Computed values

At the r²SCAN level, PdLaCaSi₃ in Fmmm shows an energy of formation of -0.88 eV/atom.